First-principles data

At the transition-state theory on rev-vdW-DF2//r2SCAN+rVV10 (no better than guessing on published processes) level, the initial uptake of tetrakis(dimethylamido)hafnium with no inhibitor on TiN(111), with a full layer of NH in the places of the next N versus amorphous HfO2 with 6.7 OH per nm² (precursor pressure at the surface 10 Pa) (remark: this method missed its lab check on sticking probabilities; first steps on ideal surfaces, not a film's selectivity; one patch of a glass that a learned potential made; this approach missed its lab check on selectivity) shows a log10 of the uptake rate on NH-covered TiN over that on HfO2 (150 °C) of -10.4, a log10 of the uptake rate on NH-covered TiN over that on HfO2 (250 °C) of -10.1 and a log10 of the uptake rate on NH-covered TiN over that on HfO2 (350 °C) of -9.7.